Co(0001), with a full layer of H in fcc hollows, surface Co atom (bonded to 12 Co; 2.0 Å below the surface's top heavy atom; one of 16 alike); r2SCAN+rVV10; shortest Co–Co bond length 2.43 Å; longest Co–Co bond 2.50 Å